Relaxed structures from a DFT study of interstitial C near the interface of Al2O3 on 4H-SiC(0001)

They can include metastable forms and reference structures, such as a clean host or a free molecule. Learned potentials proposed many of the starting structures, and made any amorphous part.

A periodic cell (Al100C151H8O162Si150, charge -1, net moment 1 μB), relaxed in HSE06:
571
Lattice="10.6706 11.0892 0 -11.5242 11.0892 0 0.2194 0.2714 24.2736" pbc="T T T"
C -3.361 11.878 0.13
C 7.737 11.878 0.128
C -0.784 3.073 0.225
C -3.798 3.738 0.221
C -4.627 6.647 0.235
C 0.421 8.2 0.214
C -5.525 9.618 0.191
C 5.574 9.62 0.185
C -1.21 14.163 0.223
C -4.221 14.828 0.216
C -7.254 15.519 0.181
C 3.841 15.519 0.187
C -5.05 17.737 0.226
C -0.003 19.289 0.213
C 0.044 0.081 0.291
C -7.683 7.51 0.282
C 3.416 7.509 0.267
C -2.434 8.903 0.262
C -8.523 10.472 0.276
C 2.572 10.473 0.268
C -0.385 11.172 0.291
C -6.362 12.597 0.322
C 4.735 12.598 0.323
C -2.857 19.993 0.252
C 2.203 2.329 0.373
C 1.279 5.226 0.37
C -1.651 5.969 0.434
C 1.774 13.417 0.374
C 0.851 16.317 0.372
C -2.075 17.059 0.431
Si -2.504 2.512 0.796
Si -6.373 6.182 0.775
Si 4.727 6.183 0.765
Si -4.217 8.391 0.801
Si 6.883 8.393 0.792
Si -5.051 11.345 0.812
Si 6.046 11.346 0.809
Si -2.929 13.602 0.796
Si -5.927 14.35 0.846
Si 0.448 1.831 0.884
Si -3.38 5.439 0.91
Si 1.691 7.006 0.865
Si -7.19 9.201 0.909
Si 3.907 9.202 0.899
Si -10.235 9.89 0.888
Si 0.861 9.891 0.886
Si -2.11 10.672 0.862
Si 8.988 10.672 0.858
Si 0.02 12.92 0.887
Si 5.167 14.35 0.852
Si -3.804 16.529 0.906
Si 1.264 18.095 0.873
Si 2.625 4.046 1.005
Si -1.197 7.69 0.994
Si -8.046 12.152 0.988
Si 3.05 12.152 0.986
Si 2.195 15.134 1.008
Si -1.622 18.78 0.991
Si -0.403 4.73 1.057
Si -0.829 15.82 1.057
C -2.506 2.511 2.727
C -6.372 6.215 2.712
C 4.727 6.215 2.702
C -4.2 8.428 2.719
C 6.899 8.428 2.711
C -5.064 11.375 2.73
C 6.034 11.375 2.727
C -2.931 13.6 2.728
C 0.483 1.792 2.778
C 2.61 4.014 2.849
C -3.375 5.46 2.794
C 1.742 6.957 2.771
C -1.225 7.695 2.846
C -7.216 9.195 2.782
C 3.88 9.195 2.773
C -10.19 9.914 2.779
C 0.905 9.916 2.776
C -2.084 10.658 2.759
C 9.015 10.656 2.755
C -8.06 12.137 2.831
C 3.036 12.137 2.83
C 0.056 12.883 2.781
C -5.929 14.348 2.751
C 5.166 14.348 2.756
C -3.799 16.549 2.79
C 1.315 18.045 2.78
C -1.65 18.784 2.845
C -0.388 4.73 2.886
C 2.181 15.103 2.853
C -0.813 15.819 2.888
Si -1.236 1.291 3.394
Si -2.109 4.222 3.434
Si -5.089 4.985 3.392
Si 3.04 5.749 3.412
Si -2.946 7.192 3.41
Si -5.921 7.937 3.362
Si 5.179 7.937 3.352
Si -8.919 8.679 3.415
Si 2.178 8.681 3.407
Si -0.806 9.43 3.418
Si -3.788 10.151 3.381
Si 7.309 10.15 3.376
Si -6.761 10.899 3.416
Si 4.335 10.9 3.413
Si -9.776 11.636 3.419
Si 1.321 11.637 3.422
Si -1.662 12.381 3.398
Si -4.638 13.106 3.366
Si 6.458 13.106 3.367
Si -7.618 13.867 3.434
Si 3.477 13.867 3.44
Si -2.534 15.312 3.435
Si -5.513 16.075 3.385
Si 2.611 16.836 3.422
Si -3.371 18.282 3.406
Si -1.232 20.519 3.418
Si 0.903 3.499 3.46
Si 0.053 6.467 3.459
Si 0.476 14.588 3.467
Si -0.373 17.556 3.465
C -1.231 1.289 5.292
C 0.908 3.497 5.333
C -2.095 4.231 5.317
C 3.041 5.731 5.303
C 0.053 6.459 5.332
C -2.944 7.198 5.3
C -5.925 7.935 5.271
C 5.176 7.935 5.259
C 2.183 8.675 5.297
C -0.804 9.427 5.303
C 7.307 10.148 5.273
C -3.79 10.15 5.279
C -6.774 10.894 5.3
C 4.322 10.895 5.297
C -9.769 11.632 5.306
C 1.329 11.632 5.309
C -1.655 12.379 5.298
C -4.643 13.107 5.273
C 6.452 13.106 5.274
C -7.624 13.855 5.314
C 3.471 13.854 5.322
C 0.483 14.585 5.342
C -2.518 15.321 5.32
C -5.505 16.073 5.281
C 5.589 16.073 5.288
C 2.613 16.816 5.314
C -0.371 17.548 5.339
C -3.367 18.286 5.295
C 1.758 19.762 5.307
C -1.228 20.515 5.304
Si 0.476 1.771 5.936
Si 2.618 4 5.933
Si -0.382 4.73 5.942
Si -3.373 5.473 5.924
Si 4.751 6.218 5.915
Si 1.759 6.954 5.938
Si -1.235 7.699 5.926
Si -4.223 8.43 5.917
Si 6.877 8.428 5.911
Si -7.202 9.166 5.922
Si 3.896 9.164 5.91
Si 0.904 9.905 5.928
Si -2.087 10.653 5.921
Si 9.009 10.652 5.916
Si -5.067 11.382 5.912
Si 6.031 11.38 5.91
Si -8.057 12.126 5.924
Si 3.039 12.125 5.933
Si 0.053 12.86 5.947
Si -2.945 13.599 5.929
Si 8.15 13.598 5.927
Si -5.912 14.347 5.915
Si 5.184 14.346 5.923
Si 2.191 15.086 5.95
Si -3.796 16.563 5.921
Si 4.321 17.306 5.928
Si -1.66 18.787 5.928
Si 0.48 20.994 5.931
Si -0.804 15.818 5.953
Si 1.335 18.039 5.952
C 0.482 1.768 7.817
C 2.619 3.993 7.814
C -0.379 4.727 7.821
C -3.36 5.477 7.802
C 4.755 6.211 7.801
C 1.758 6.941 7.817
C -1.232 7.699 7.801
C -4.225 8.429 7.801
C 6.877 8.423 7.794
C -7.207 9.166 7.814
C 3.893 9.157 7.795
C 0.906 9.893 7.807
C 9.009 10.65 7.798
C -2.087 10.653 7.806
C -5.076 11.377 7.795
C 6.024 11.371 7.79
C -8.057 12.126 7.804
C 3.04 12.12 7.815
C 0.061 12.856 7.833
C -2.948 13.599 7.815
C 8.148 13.596 7.813
C -5.908 14.349 7.8
C 5.19 14.347 7.807
C 2.193 15.077 7.835
C -0.798 15.815 7.835
C -3.783 16.567 7.8
C 4.323 17.303 7.814
C 1.337 18.026 7.835
C -1.656 18.787 7.803
C 0.486 20.984 7.813
Si -0.813 2.994 8.436
Si 1.333 5.215 8.449
Si -1.658 5.98 8.439
Si -4.636 6.701 8.45
Si 3.467 7.433 8.434
Si -2.519 8.924 8.436
Si 5.598 9.646 8.442
Si -8.484 10.405 8.449
Si 2.611 10.389 8.436
Si -0.368 11.124 8.443
Si -3.383 11.871 8.437
Si 7.715 11.866 8.439
Si -6.344 12.621 8.42
Si 4.759 12.615 8.427
Si -9.33 13.358 8.442
Si -1.236 14.082 8.445
Si -7.193 15.575 8.431
Si 3.905 15.572 8.449
Si -2.079 17.067 8.445
Si -5.059 17.788 8.447
Si -2.944 20.013 8.434
Si -0.8 22.212 8.429
Si 0.474 8.169 8.452
Si -5.5 9.654 8.454
Si 1.772 13.353 8.48
Si -4.208 14.86 8.451
Si 6.891 14.856 8.458
Si 0.915 16.299 8.481
Si 3.042 18.53 8.458
Si 0.051 19.256 8.452
C -0.823 2.983 10.317
C 1.334 5.194 10.347
C -1.639 5.998 10.307
C -4.627 6.698 10.328
C 3.456 7.411 10.318
C 0.482 8.15 10.348
C -2.527 8.93 10.31
C 8.577 8.931 10.311
C 5.585 9.624 10.333
C 2.608 10.379 10.315
C -0.366 11.102 10.332
C -3.409 11.865 10.328
C 7.695 11.857 10.329
C -6.345 12.634 10.289
C 4.769 12.621 10.289
C -9.323 13.363 10.35
C -1.258 14.073 10.326
C -7.194 15.564 10.323
C 3.915 15.566 10.336
C -2.059 17.086 10.313
C -5.052 17.777 10.331
C 0.062 19.244 10.343
C -0.793 22.199 10.307
C -5.514 9.646 10.355
C -8.485 10.42 10.351
C 1.789 13.35 10.41
C -4.203 14.884 10.36
C 6.908 14.878 10.369
C 0.922 16.276 10.392
C 3.035 18.526 10.352
Si 0.477 1.754 10.892
Si 2.628 3.996 10.94
Si -0.401 4.728 10.923
Si 4.766 6.206 10.926
Si 3.876 9.125 10.915
Si -2.105 10.649 10.899
Si 9.002 10.651 10.904
Si 3.092 12.087 10.95
Si 0.042 12.843 10.931
Si -2.98 13.587 10.896
Si 8.132 13.578 10.902
Si -5.9 14.349 10.912
Si 5.206 14.337 10.92
Si -0.826 15.811 10.948
Si 4.347 17.299 10.939
Si 0.483 20.966 10.942
Si -3.308 5.54 11.026
Si 1.757 6.905 10.955
Si -1.243 7.718 10.962
Si -4.226 8.414 10.987
Si 6.876 8.408 10.984
Si -7.22 9.16 10.956
Si 0.918 9.865 10.964
Si 5.98 11.345 10.984
Si -5.124 11.372 10.973
Si -8.032 12.151 10.953
Si 2.236 15.079 11.015
Si -3.728 16.623 11.028
Si 1.334 18.002 10.976
Si -1.662 18.81 10.958
H 0.502 1.707 12.366
H 4.733 6.185 12.416
H 4.333 17.291 12.427
O -0.465 4.724 12.509
O -2.057 10.727 12.531
O 9.1 10.747 12.536
O -3.144 13.538 12.547
O -0.949 15.764 12.528
O 2.779 4.012 12.622
O -3.096 5.745 12.646
O 1.854 6.85 12.617
O -1.369 7.907 12.614
O -4.207 8.289 12.585
O 6.922 8.262 12.58
O 3.752 9.133 12.566
O -7.356 9.265 12.607
O 0.9 9.664 12.609
O 5.777 11.277 12.595
O -5.365 11.411 12.595
O 3.279 11.998 12.557
O -7.893 12.253 12.629
O 8.05 13.493 12.559
O -5.92 14.286 12.583
O 5.245 14.307 12.576
O 1.42 17.986 12.638
O -1.768 18.997 12.609
O 0.461 20.779 12.584
O 2.456 15.163 12.687
O -3.499 16.778 12.661
Al 4.234 10.717 13.413
Al -6.858 10.834 13.473
H 1.37 12.641 13.53
Al -7.503 13.999 13.548
Al -3.025 7.418 13.558
Al -2.204 15.228 13.637
Al -3.388 18.535 13.553
Al -1.599 4.224 13.726
Al 2.085 8.455 13.651
Al -1.019 9.429 13.688
Al 9.164 12.191 13.73
Al 1.586 19.614 13.672
Al -1.358 20.572 13.673
Al -1.999 12.131 13.75
Al -4.629 13.485 13.76
Al 6.637 13.596 13.821
Al 3.815 14.198 13.772
Al 2.554 5.41 13.934
Al 2.15 16.579 13.955
O -0.711 2.679 14.125
O -1.264 13.718 14.095
O 10.497 11.17 14.392
O -0.759 11.067 14.471
O -3.184 3.885 14.587
O -2.451 8.885 14.618
O 2.773 9.957 14.595
O -8.375 10.171 14.598
O -3.605 12.138 14.598
O 7.612 12.179 14.648
C 1.525 12.64 14.626
O -6.383 13.06 14.632
O -3.808 14.896 14.589
O -2.809 20.014 14.603
O 3.94 4.395 14.723
O 2.857 7.049 14.734
O 2.429 18.264 14.739
O 0.47 8.851 14.814
O 2.904 13 14.837
O 5.162 13.46 14.791
O 3.617 15.743 14.783
O 0.051 19.937 14.78
Al 0.973 10.781 14.865
Al -10.007 11.057 14.889
O -9.471 12.77 14.914
O 1.29 4.553 14.99
Al 0.186 13.954 15.045
O 0.845 15.707 14.964
Al 0.738 2.809 15.087
O -1.254 5.376 15.067
O -5.962 10.495 15.149
O 5.078 10.675 15.138
O -1.757 16.312 15.055
O -3.883 17.938 15.234
O -3.507 6.83 15.253
Al -3.561 16.257 15.725
Al -3.127 5.187 15.78
Al -4.428 11.205 15.789
Al 6.651 11.311 15.796
Al 0.193 5.522 16.022
Al -0.289 16.616 15.986
Al -7.29 9.645 16.074
Al 3.81 9.704 16.091
Al 4.232 12.572 16.057
Al -2.972 8.386 16.233
Al -6.796 12.487 16.237
Al -3.386 19.53 16.208
Al -7.084 15.507 16.413
Al 2.857 7.213 16.486
Al 4.091 15.577 16.467
Al 2.395 18.294 16.497
O -0.142 2.42 16.647
O -10.526 10.713 16.639
O -0.652 13.531 16.642
O 0.521 18.031 16.621
Al -0.068 19.755 16.603
O 1.001 6.929 16.66
Al 0.366 8.637 16.678
O 0.517 10.624 16.683
O -6.579 8.052 16.844
O 4.544 8.065 16.792
O -5.303 15.496 16.767
O 5.895 15.554 16.804
O -8.802 8.924 16.862
O 2.322 8.919 16.918
O -3.739 10.036 16.905
O 7.327 10.06 16.865
O -5.138 12.497 16.9
O -7.639 11.153 17.037
O 3.425 11.212 17.033
O 5.91 12.464 16.97
O -7.475 13.887 17.137
O -1.421 8.431 17.184
O 3.73 13.971 17.195
O -1.835 19.606 17.154
O -2.139 5.117 17.33
O 3.274 5.573 17.274
O -2.636 16.211 17.321
O 2.832 16.692 17.3
Al -0.231 12.055 17.51
Al 0.226 0.98 17.584
O -0.078 15.83 17.642
O 0.386 4.714 17.66
O -3.817 7.465 17.73
Al 6.378 14.03 17.701
Al -4.697 14.065 17.699
O -4.244 18.583 17.705
Al -1.056 3.602 17.767
Al -1.505 14.71 17.775
Al -9.188 10.468 17.873
Al 1.918 10.511 17.857
O -3.023 13.774 18.116
O 8.089 13.758 18.099
Al -5.477 7.812 18.217
Al 5.618 7.825 18.191
O 1.381 12.261 18.34
Al 1.911 5.193 18.432
Al -2.442 6.518 18.369
O -9.685 12.218 18.401
Al 1.462 16.273 18.423
Al -2.898 17.62 18.359
O -1.471 11.286 18.54
Al 2.876 13.221 18.526
O 9.649 11.254 18.552
Al -8.238 13.219 18.58
O 0.143 20.191 18.637
O 0.554 9.042 18.656
Al -3.962 10.346 18.692
Al 7.091 10.36 18.657
O -5.544 9.51 18.907
O 5.517 9.52 18.884
Al -1.207 9.064 19.012
Al -1.645 20.214 18.973
O -0.464 2.632 19.238
O 2.396 3.573 19.221
O 1.957 14.662 19.198
O -0.927 13.778 19.271
O -8.404 10.013 19.363
O 2.64 10.067 19.388
Al -2.383 12.602 19.407
Al 8.706 12.58 19.403
O -5.381 14.576 19.369
O 5.73 14.569 19.383
O -1.725 18.378 19.427
O -5.742 6.482 19.525
O 5.357 6.49 19.51
O -1.284 7.256 19.463
O -6.926 12.292 19.491
O 4.151 12.299 19.512
O -2.908 9.329 19.63
O 8.165 9.352 19.602
O -4.163 11.932 19.564
O 6.939 11.93 19.569
O 1.706 6.448 19.706
Al -6.792 10.484 19.685
Al 4.276 10.495 19.68
O 1.258 17.541 19.694
O -2.968 5.536 19.765
Al 1.779 8.442 19.838
O -3.4 16.638 19.761
Al 1.34 19.526 19.844
Al -4.623 5.135 19.942
Al -5.056 16.234 19.942
Al 1.018 2.848 20.112
Al 0.591 13.935 20.091
Al -5.603 13.156 20.456
Al 5.48 13.156 20.46
O -7.73 8.14 20.62
O 3.398 8.171 20.578
Al -1.686 6.295 20.943
Al -2.102 17.406 20.92
O -0.892 9.713 20.979
O 1.077 12.468 21.047
O -1.332 20.814 20.959
Al -6.68 6.901 21.063
Al 4.418 6.916 21.052
O -10.014 12.472 21.061
O 0.675 4.185 21.198
O -1.92 12.264 21.213
O 9.182 12.275 21.211
O 0.269 15.269 21.202
Al 1.494 5.82 21.437
Al -2.586 9.201 21.428
Al 8.503 9.208 21.398
O 4.505 10.342 21.447
Al 1.072 16.907 21.43
O 1.37 9.053 21.538
O -6.596 10.334 21.45
Al -0.384 11.375 21.501
Al 10.714 11.372 21.501
O 0.929 20.189 21.532
O 3.422 5.494 21.615
O -7.108 13.655 21.617
O 3.989 13.661 21.631
O 2.99 16.574 21.618
O -2.829 7.412 21.728
O -0.511 17.942 21.736
O -3.254 18.51 21.71
O -4.652 5.161 21.786
O -0.093 6.835 21.759
O -4.325 13.445 21.799
O 6.765 13.439 21.806
O -5.076 16.251 21.782
O -5.383 7.883 21.869
O 5.72 7.889 21.86
O -1.861 4.697 22.024
Al -8.081 9.337 22.05
Al 3.024 9.344 22.04
O -3.84 10.368 21.982
O 7.261 10.372 21.979
O -2.278 15.798 22.014
Al -8.541 12.54 22.136
Al 2.551 12.545 22.123
Al -3.277 12.043 22.386
Al 7.821 12.045 22.383
Al -3.453 3.965 22.527
Al -0.017 8.525 22.538
Al -5.357 9.601 22.499
Al 5.744 9.607 22.491
Al -3.867 15.062 22.521
Al -0.447 19.624 22.535
Al -4.225 6.791 22.579
Al -7.589 15.166 22.621
Al 3.502 15.162 22.628
Al -4.645 17.887 22.569
Al -0.264 4.218 22.739
Al -0.684 15.306 22.732
O 2.743 10.971 23.042
O -7.577 8.066 23.147
O 3.525 8.063 23.13
O -1.746 9.146 23.14
O -8.346 10.97 23.052
O -2.171 20.236 23.129
O 2.607 2.82 23.195
O 1.226 5.257 23.232
O -11.146 11.429 23.153
O -0.052 11.436 23.153
O 2.17 13.908 23.195
O 0.791 16.361 23.233
H -6.168 12.863 23.503
H 4.928 12.867 23.504
H -1.379 6.288 23.62
H -1.801 17.375 23.617
